DFT results

1. BiPTa₂O₄S₄ [#8]: PBE+D3(BJ) mean spacing of the layers 5.101 Å
2. ordered In₀.₇₅Ga₀.₂₅Se [#6]: PBE+D3(BJ) mean spacing of the layers 8.195 Å